First-principles data

[HSE03] W2MoTe3Se3, atomically thin sheet (remark: doubtful): ionization potential (IP) = 5.29 eV